First-principles data

| formula | space group | case | theory | remark | calculated bandgap [eV] | observed |
|---|---|---|---|---|---|---|
| zinc hexafluorozirconate | P-31c | at the lattice parameters of ZnTiF₆ | DFT-PBEsol | - | 5.91 | - |
| Ge2 Mg2 S3 Se1 | C2/m | at the lattice parameters of Mg₂Mn₂S₃Se | DFT-HSE06 | - | 0.70 | - |
| CaC2 | P-1 | - | GW (G0W0 from PBE) | - | 3.11 | - |
| Ag1 Au7 Cu1 Sn3 | Imm2 | +2.4% [010] uniaxial strain, lateral dimensions fixed | HISS | - | 0.00 | - |
| Cu2 I6 Rh1 | R-3 | - | optB88-vdW+U | - | 0.00 | - |
| TiNbCr2N4 | Pmm2 | at 4.5 GPa | DFT-HSE06 | doubtful | 0.00 | - |
| bixbyite indium oxide | Ia-3 | - | DFT-HSE06 | - | 2.57 | band gap 2.72 eV (single crystal, indirect, optical absorption) |
| Al1 P1 Rb1 | C2/m | - | DFT-HSE06 | - | 1.18 | - |
| Ba3 Mg4 Sb6 Zn2 | P31m | - | DFT-HSE06 | - | 1.17 | - |
| Al2 As1 P1 | R3m | ε_biax = -2.4% in the (10-10) plane, all other strains zero | DSH | - | 2.00 | - |
| Ca1 O4 Sr1 | C2/m | pressure: 12 GPa | rSCAN | - | 3.33 | - |
| Ca1 Cu2 O3 | Pmmn | - | HISS | - | 0.00 | - |
| selenium dioxide | P4₂/mbc | -1.2% [100] uniaxial strain | PBE0 | - | 5.73 | - |
| In2 O6 Sn1 Sr1 | R-3 | +1% isotropic strain within the (0001) plane | LAK | - | 2.91 | - |
| HfZrCu2Ga2 | P-6m2 | P-6m2 order with 25% unlike pairs | DFT-PBEsol | - | 0.00 | - |
| C₂₂H₁₄N₂ | P2₁/c | - | HSE06+D3(BJ) | - | 2.87 | - |
| Ag1 Ba1 Lu1 S3 | Cmcm | +1% isotropic strain within the (001) plane | v2-sregTM | - | 1.71 | - |
| CaAuGa6 | P4/mmm | at 20 GPa | DFT-HSE06 | - | 0.00 | - |
| Ge1 S1 Se1 Sn1 | P2₁/m | - | GW (G0W0 from PBEsol) | - | 1.09 | - |
| Al2 Ga4 P1 Sb5 | R3 | - | r2SCANh | - | 0.78 | - |
| Ge2 O5 Zn1 | P-1 | - | revPBE0 | - | 4.84 | - |
| Ag1 Pd2 Sb1 | P4/mmm | - | PBEsol+SOC | - | 0.00 | - |
| CH4N2Se | P-421m | +2% biaxial strain in the (001) plane | HSE06+D3 | - | 4.53 | - |
| Ag4 C1 S1 Sr1 | P-6m2 | - | PBEsol+D3(BJ)+SOC | - | 0.00 | - |